compound & space group & system & functional & remark & result \\
\hline
SrCaSnZrO6 & F-43m & - & r²SCAN & doubtful & volume 13.7 Å³/atom \\
BC2N & P2221 & +2% uniaxial strain along [001], other dimensions held & GGA-PBEsol & - & lowest optical phonon at the zone centre (negative if imaginary) 681.2 cm⁻¹; mean electronic relative permittivity 5.708 \\